{"formula": "normal spinel magnesium aluminium oxide", "case": "Si(O), at the chemical-potential limit giving the lowest formation energy, Δμ(Si) = 0 eV, Δμ(O) = -5.61 eV (elemental references)", "xc": "r2SCAN with HSE06 band edges", "remark": "an unsure finite-size correction; not checked against measurements", "formation energy (charge +5, Fermi level at VBM) [eV]": -10.77, "formation energy (charge +4, Fermi level at VBM) [eV]": -9.35, "formation energy (charge +3, Fermi level at VBM) [eV]": -5.36}
{"formula": "InAlP₂", "sg": "P4̄m2, No. 115", "case": "Cu(In), at the chemical-potential limit giving the lowest formation energy, Δμ(Cu) = -0.08 eV, Δμ(In) = -0.54 eV (elemental references)", "xc": "r2SCAN with HSE06 band edges", "remark": "not checked against measurements", "formation energy (charge +2, Fermi level at VBM) [eV]": 2.39, "formation energy (charge 0, Fermi level at VBM) [eV]": 1.83, "formation energy (charge -2, Fermi level at VBM) [eV]": 3.53}
{"formula": "orthorhombic Sb2Se3", "sg": "Pnma", "case": "Mg on Sb's site, on the 4c site with 6 Se neighbours at a mean 2.95 Å, in the growth that favours it most, with chemical potentials relative to the elements of -2.88 eV for Mg and -0.62 eV for Sb", "xc": "r2SCAN+rVV10 with HSE06 band edges", "remark": "not checked against measurements", "formation energy (charge +1, Fermi level at VBM) [eV]": 0.54, "formation energy (charge -1, Fermi level at VBM) [eV]": 1.18, "defect formation energy at mid-gap [eV]": 0.48}
{"formula": "MgZnO2", "sg": "Pmc21", "case": "H on O's site, an ordered alloy, on the 2a site with 2 Mg + 2 Zn neighbours at a mean 1.98 Å, in the growth that favours it most, with chemical potentials relative to the elements of -0.71 eV for H and -3.28 eV for O", "xc": "r2SCAN with HSE06 band edges + a hydrogenic model with r2SCAN's band mass", "remark": "the host itself is unstable; the chemical potentials are unsure; not checked against measurements", "formation energy (charge 0, Fermi level at VBM) [eV]": 2.81}
{"formula": "tetragonal PbTiO3", "sg": "P4mm", "case": "N on O's site, on the 2c site with 2 Ti neighbours at a mean 1.97 Å, with the pure elements as reservoirs", "xc": "HSE06", "remark": "an unsure finite-size correction; not checked against measurements", "formation energy (charge +5, Fermi level at VBM) [eV]": 1.78}
{"formula": "Al₄Sb₃As", "sg": "P4̄3m, No. 215", "case": "Sn(Sb), ordered phase of the alloy, optimal growth conditions for incorporation, chemical potentials of 0 eV (Sn) and -0.48 eV (Sb) relative to their elemental references", "xc": "r2SCAN+rVV10 with HSE06 band edges", "remark": "not checked against measurements", "formation energy (charge -1, Fermi level at VBM) [eV]": 1.52, "defect formation energy at mid-gap [eV]": 0.80}
{"formula": "MgZn₇Se₈", "sg": "F4̄3m, No. 216", "case": "Ta(Mg), ordered phase of the alloy, optimal growth conditions for incorporation, chemical potentials of -0.07 eV (Ta) and -1.49 eV (Mg) relative to their elemental references", "xc": "r2SCAN with HSE06 band edges", "remark": "not checked against measurements", "formation energy (charge +2, Fermi level at VBM) [eV]": -0.42, "formation energy (charge +1, Fermi level at VBM) [eV]": 0.58, "defect formation energy at mid-gap [eV]": 1.83}
{"formula": "Al₇BN₈", "sg": "Cm, No. 8", "case": "Feᵢ, ordered alloy, at the chemical-potential limit that minimizes the defect formation energy, μ_Fe = 0 eV referenced to the element", "xc": "r2SCAN with HSE06 band edges", "remark": "a lower state may be missing; not checked against measurements", "formation energy (charge +2, Fermi level at VBM) [eV]": -1.28, "formation energy (charge +1, Fermi level at VBM) [eV]": 0.57, "formation energy (charge 0, Fermi level at VBM) [eV]": 3.33, "formation energy (charge -1, Fermi level at VBM) [eV]": 7.56, "formation energy (charge -2, Fermi level at VBM) [eV]": 12.05, "formation energy (charge -3, Fermi level at VBM) [eV]": 17.40}
{"formula": "rhombohedral lanthanum aluminium oxide", "case": "F(O), at the chemical-potential limit giving the lowest formation energy, Δμ(F) = -5.47 eV, Δμ(O) = -5.45 eV (elemental references)", "xc": "r2SCAN with HSE06 band edges", "remark": "not checked against measurements", "formation energy (charge +1, Fermi level at VBM) [eV]": -3.49, "defect formation energy at mid-gap [eV]": -0.83}
{"formula": "GaAl₃P₄", "sg": "P4̄3m, No. 215", "case": "As(P), ordered phase of the alloy, optimal growth conditions for incorporation, chemical potentials of 0 eV (As) and -0.14 eV (P) relative to their elemental references", "xc": "r2SCAN with HSE06 band edges", "remark": "not checked against measurements", "formation energy (charge 0, Fermi level at VBM) [eV]": 0.12, "defect formation energy at mid-gap [eV]": 0.12}
{"formula": "As2Se3", "sg": "C2/m", "case": "B on Se's site, on the 4i site with 3 As neighbours at a mean 2.64 Å, in the growth that favours it most, with chemical potentials relative to the elements of -0.27 eV for B and -0.2 eV for Se", "xc": "r2SCAN+rVV10 with HSE06 band edges", "remark": "not converged with the cell's size; a lower state may be missing; not checked against measurements", "formation energy (charge -1, Fermi level at VBM) [eV]": 2.84, "formation energy (charge -2, Fermi level at VBM) [eV]": 3.99}
{"formula": "HfZrO4", "sg": "Cmmm", "case": "Cd on Hf's site, in the growth that favours it most, with chemical potentials relative to the elements of -1.42 eV for Cd and -9.21 eV for Hf", "xc": "r2SCAN with HSE06 band edges + a polaron self-interaction correction", "remark": "the host itself is unstable; the chemical potentials are unsure; not checked against measurements", "formation energy (charge -1, Fermi level at VBM) [eV]": 4.42}
{"formula": "trigonal yttrium oxide fluoride", "case": "Ir(Y), each chemical potential set to the energy per atom of the pure element", "xc": "HSE06", "remark": "a hybrid suits this metal reservoir poorly; not checked against measurements", "formation energy (charge -2, Fermi level at VBM) [eV]": 17.61}
{"formula": "Ga₇AlAs₈", "sg": "F4̄3m, No. 216", "case": "Cd(Ga), ordered alloy, Wyckoff 24g, coordinated by 4 As at an average distance of 2.46 Å, most favourable growth limit, chemical potentials relative to the elemental phases of -0.23 eV (Cd) and -0.8 eV (Ga)", "xc": "r2SCAN with HSE06 band edges", "remark": "not checked against measurements", "formation energy (charge -1, Fermi level at VBM) [eV]": 1.05, "defect formation energy at mid-gap [eV]": 0.31}
{"formula": "In₃AlAs₄", "sg": "P4̄3m, No. 215", "case": "Cd(Al), ordered phase of the alloy, optimal growth conditions for incorporation, chemical potentials of -0.17 eV (Cd) and -1.1 eV (Al) relative to their elemental references", "xc": "r2SCAN+rVV10 with HSE06 band edges", "remark": "not checked against measurements", "formation energy (charge -1, Fermi level at VBM) [eV]": 0.86, "defect formation energy at mid-gap [eV]": 0.34}
{"formula": "zinc-blende InAs", "sg": "F-43m", "case": "interstitial Ni, in the growth that favours it most, with chemical potentials relative to the elements of -0.21 eV for Ni", "xc": "r2SCAN+rVV10 with HSE06 band edges", "remark": "a lower state may be missing; not checked against measurements", "formation energy (charge +1, Fermi level at VBM) [eV]": 1.30, "defect formation energy at mid-gap [eV]": 1.51}